Computed values

alpha-Ta2C (P-3m1) was studied in MACE-MPA-0 (machine-learned potential), where its stiffness matrix element C44 equals 105.0 GPa, its Poisson's ratio from the Hill-averaged bulk and shear moduli equals 0.308, its longitudinal sound speed in the polycrystalline material equals 5.597 km s⁻¹, its transverse sound velocity vt of the polycrystalline aggregate equals 2.948 km s⁻¹ and its Debye temperature from elastic constants equals 408.9 K.

B2 RuSi was studied in DFT-HSE06, where its cell volume per atom equals 12.2 A^3/atom.

Within DFT-r2SCAN, CuZrGeP (P4/nmm) is found to have a density of 6.834 g cm⁻³, an average nearest-neighbor distance of 2.534 Å, a unit-cell parameter a of 3.636 Å, a lattice constant c of 9.499 Å and a mean Ge–neighbor distance (8 nearest neighbors) of 2.718 Å.

Mn2FeGa (P4/mmm) was studied in PET-OMat-S (machine-learned potential) (remark: doubtful: it relaxed to a cell whose proportions differ from the given one's by over 8%), where its stiffness matrix element C44 equals 139.0 GPa, its Poisson's ratio from the Hill-averaged bulk and shear moduli equals 0.288, its longitudinal sound speed in the polycrystalline material equals 5.315 km s⁻¹, its transverse sound velocity vt of the polycrystalline aggregate equals 2.901 km s⁻¹ and its Debye temperature from elastic constants equals 420.2 K.

MgZnC (P3m1) (3 + 3 superlattice) was studied in DFT-PBEsol, where its Debye temperature from elastic constants equals 593.0 K.

ordered Hf0.5Ti0.5Ag (P2_1/m) (2/2 superlattice) was studied in DFT-PBEsol, where its formation enthalpy equals -0.07 eV/atom.

Within LAK, half-Heusler PtYbSb is found to have a cell volume per atom of 24.5 A^3/atom.

InHg2LiSe2S2 (C2) (1/1 superlattice) was studied in rSCAN, where its harmonic mean of the directional hole effective masses equals 0.298 m0.

MgCa2Ba (P4mm) was studied in MACE-MPA-0 (machine-learned potential), where its formation enthalpy equals -0.02 eV/atom.

Within PET-OMat-S (machine-learned potential), Ca2PtRhSi2 (P21/m) (2 + 2 superlattice) is found to have a K0 of 64 GPa.

Within DFT-HSE06, ScInNb2O8 (P2) (1 + 1 superlattice) is found to have a mean In–neighbor distance (4 nearest neighbors) of 2.099 Å and a mean Sc–neighbor distance (4 nearest neighbors) of 2.041 Å.

Ru3V (Pm-3m) was studied in r2SCAN+SOC (remark: doubtful: it includes the strain energy of another functional's geometry), where its formation enthalpy equals -0.09 eV/atom.

Within DFT-HSE06, BiUTe (P4/nmm) is found to have an average DOS within approximately ±0.4 eV of the Fermi level of 0.420 states/eV per atom, a spin polarization P close to the Fermi level of 63.69 % and a largest local spin magnetic moment μ_spin of 2.711 μ_B.

Within mTASK, LaRhPdSbAs (P4/nmm) is found to have an average DOS within approximately ±0.4 eV of the Fermi level of 0.369 states/eV per atom.

ZnIr2YLa (Pmmm) (1/1 superlattice) was studied in DFT (LDA) (remark: doubtful: it includes the strain energy of another functional's geometry), where its formation enthalpy equals -0.67 eV/atom.

Within WC, ordered CoVSe1.5S1.5 (Pm) (1/1 superlattice) is found to have an average DOS within approximately ±0.4 eV of the Fermi level of 0.616 states/eV per atom.